According to r²SCAN, Cd7S2SeTe4 (R3m) (remark: doubtful: the result may have an error that comes from the set-up or the analysis) has an average Cd-site bond length (first coordination sphere) of 2.919 Å.